Calculated properties

Q: What does PBEsol on HSE06 geometries give for a pair made of a N-on-B antisite defect and an interstitial H atom (N_B–H_i) in h-BN (at the measured lattice, charge -2, spin 1/2, about C1 symmetry, nucleus: B with 4 N at 1.48 to 1.51 Å, 1.5 Å from the atom with the most spin)?
A: The isotropic hyperfine parameter a for ¹¹B is -10.4 MHz, the axial part b of the boron-11 hyperfine tensor (where A∥ = a + 2b) is 2.13 MHz, the ¹¹B nuclear quadrupole coupling eQV_zz/h is -0.97 MHz and the net unpaired spin inside the atomic Voronoi polyhedron is 0.003 electrons.